First-principles data

Within CCSD(T)//ωB97X-D3(BJ), the gas-phase bond fission of RuCl2Br2 yielding RuCl2Br + Br (remark: not checked against measurements; some of this molecule's thresholds have a large triples correction) is found to have a bond dissociation energy at 0 K of 1.93 eV.

the gas-phase bond fission of FeF(CO)4 yielding Fe(CO)4 + F was studied in r2SCAN-D4//ωB97X-D3(BJ) (remark: not checked against measurements; a ground state's spin is unsure), where its bond dissociation energy at 0 K equals 3.76 eV.

the gas-phase dissociation SiMe3(acac) → SiMe2(acac) + CH3 (acac: acetylacetonato) was studied in ωB97M-V//ωB97X-D3(BJ) (remark: not checked against measurements), where its bond dissociation energy at 0 K equals 1.87 eV.

Within PBE0-D3(BJ)//ωB97X-D3(BJ), the gas-phase bond fission of Ta(O)H yielding TaH + O (remark: not checked against measurements; includes a large, rough spin-orbit shift; a ground state's spin is unsure) is found to have a bond dissociation energy at 0 K of 8.11 eV.

the gas-phase dissociation ZnEt(CF3) → ZnEt + CF3 was studied in ωB97M-V//ωB97X-D3(BJ) (remark: not checked against measurements), where its bond dissociation energy at 0 K equals 3.24 eV.

Within CCSD(T)//ωB97X-D3(BJ), the gas-phase bond fission of WCl4 yielding WCl3 + Cl (remark: not checked against measurements) is found to have a bond dissociation energy at 0 K of 3.74 eV.

the gas-phase dissociation HCS → CH + S was studied in CCSD(T)//ωB97X-D3(BJ) (remark: not checked against measurements), where its bond dissociation energy at 0 K equals 5.93 eV.

Within B2GP-PLYP-D3(BJ)//ωB97X-D3(BJ), the gas-phase bond fission of RhF(CO)2 yielding Rh(CO)2 + F (remark: not checked against measurements) is found to have a bond dissociation energy at 0 K of 4.34 eV.

Within PBE0-D3(BJ)//ωB97X-D3(BJ), the gas-phase bond fission of MoHF5 yielding MoF5 + H (remark: not checked against measurements) is found to have a bond dissociation energy at 0 K of 1.08 eV.

bond scission in a free Sc(NH2)3 molecule to form Sc(NH2)2 and NH2 was studied in PBE0-D3(BJ)//ωB97X-D3(BJ) (remark: not checked against measurements), where its bond dissociation energy at 0 K equals 4.22 eV.

the dissociation of gaseous CrH into Cr and H atoms was studied in CCSD(T)//ωB97X-D3(BJ) (remark: not checked against measurements), where its bond dissociation energy at 0 K equals 2.22 eV.

Within B2GP-PLYP-D3(BJ)//ωB97X-D3(BJ), the gas-phase dissociation SnH(vinyl) → SnH + C2H3 (remark: not checked against measurements) is found to have a bond dissociation energy at 0 K of 2.77 eV.